Computed values

We ran DFT-PBEsol on Ruddlesden-Popper Sr4Ti3O10 ((001) film clamped to the lattice of LaNiO3, space group Cmce, the ideal Ruddlesden-Popper cell's axes a ≤ b, single domain at 0 K and fixed strain) (remark: the same calculation in r2SCAN+rVV10 missed its lab check; the Ruddlesden-Popper cell can't hold tilts that may lower it) and found that its ΔD/(ε0 ΔE) normal to the film between E = ±1 MV/cm is 57.2, its out-of-plane polarization change ΔP⊥ under an applied field of 1 MV/cm is 4.97 μC/cm² and its stored energy density at an out-of-plane field of 1 MV/cm is 2.46 J/cm³.
We ran DFT (LDA) on (Nb, N) co-substituted perovskite BaTiO3 (1 Nb on Ti sites and 1 N on O sites per 8 formula units) (most stable arrangement identified, unstressed, Cm (No. 8), pseudo-cubic frame a ≤ b ≤ c, mechanically clamped monodomain at 0 K) (remark: the same calculation in r2SCAN+rVV10 missed its lab check; seems to include a switch that may be irreversible; the cell is polar, so this may be a frozen ferroelectric's response) and found that its b-axis large-signal dielectric constant κ for a ±1 MV/cm field swing is 221, its induced polarization along b at 1 MV/cm (stiffer sense) is 5.91 μC/cm², its charged energy density for a b-axis field of 1 MV/cm with the dielectrically stiffer polarity is 2.74 J/cm³, its induced polarization along b at 1 MV/cm for the field polarity with the larger response is 32.96 μC/cm² and its stored energy density ∫E dP from 0 to 1 MV/cm along b, on the softer side of the P–E curve is 4.09 J/cm³.
When (Nd, Al) co-substituted perovskite CaTiO3 (3 Nd on Ca sites and 3 Al on Ti sites per 8 formula units) (monodomain at 0 K and constant strain, one unstressed quasi-random configuration, SG P1, pseudocubic lattice parameters a ≤ b ≤ c) is calculated with r²SCAN+rVV10 with PBEsol's Born charges and ε∞ (remark: this method missed its lab check; the perovskite cell's tilts and polarity may come from its cation order; the cell is polar, so this may be a frozen ferroelectric's response; r2SCAN+rVV10 overestimates undoped CaTiO3's permittivity), the large-signal εr (E ∥ a, ±1 MV/cm) is 60.6, the ΔPa at E = 1 MV/cm (stiffer polarity) is 5.23 μC/cm², the energy stored per unit volume at 1 MV/cm along a, in the less easily polarised sense is 2.53 J/cm³, the ΔPa at E = 1 MV/cm (softer polarity) is 5.33 μC/cm² and the energy stored per unit volume at 1 MV/cm along a, in the more easily polarised sense is 2.58 J/cm³.
We ran DFT-PBEsol on a SrTiO3–BaZrO3 perovskite superlattice with (111) orientation (2/2 stacking of cation planes, stress-free, space group P1, pseudocubic axes a ≤ b ≤ c, single domain, 0 K, fixed strain) (remark: the same calculation in r2SCAN+rVV10 missed its lab check; functionals disagree on how polar it is; the cell is polar, so this may be a frozen ferroelectric's response; omits the quantum motion that keeps real SrTiO3 non-polar) and found that its relative permittivity perpendicular to the layers, evaluated between ±1 MV/cm is 145, its induced polarisation at 1 MV/cm normal to the layers, in the stiffer sense is 12.10 μC/cm², its energy storage density at E = 1 MV/cm perpendicular to the layers, stiffer sense of the field is 6.15 J/cm³, its field-induced polarization under 1 MV/cm applied normal to the layers, in the softer field sense is 13.34 μC/cm² and its energy storage density at E = 1 MV/cm perpendicular to the layers, softer sense of the field is 6.71 J/cm³.